Ag substituting for Ti at the (011) twin boundary in C54 TiSi2, substituting on the most compressed Ti site, one solute atom per 1.13 nm², with a the shortest axis and c the longest / r2SCAN meta-GGA (remark: not checked against measurements) / segregation energy E_seg (zero: solute substituting in bulk TiSi₂, negative: bound): 0.25 eV